Within HSE06 hybrid DFT, vanadium (V, which isn't a vacancy) on Hf's site in monoclinic HfO2 in P21/c (charge -2, spin 3/2, about C1 symmetry, nucleus: O with 2 Hf at 1.98 to 2.06 Å and 1 V at 2.15 Å, 2.15 Å from the atom with the most spin) is found to have a principal ¹⁷O hyperfine value (smallest in size) of 2.46 MHz, a principal ¹⁷O hyperfine value (middle in size) of 3.02 MHz, a principal ¹⁷O hyperfine value (largest in size) of 3.31 MHz and a core-polarization part of the isotropic ¹⁷O hyperfine coupling of -0.03 MHz.